DFT results

| Crystal | Case | Method | Remark | Impurity segregation energy at the most favourable site with respect to a substitutional lattice site in bulk NiSi (negative = exothermic) [eV] |
|---|---|---|---|---|
| C replacing Si at the (101) twin boundary in NiSi with the MnP structure | areal solute density 1/1.01 nm⁻² | RPBE | not checked against measurements; the solute relaxes over 1 Å off that site | -0.42 |